Computed values

Compound & Space group & Case & Method & Result \\
\hline
MgC2 & I4/mmm & (001) surface, 8.4 Å film & PBEsol & electron affinity 4.4 eV \\
InBSb2 & P3m1 & - & PET-MAD-S 1.6 (machine-learned potential) & volume 26 Å³/atom \\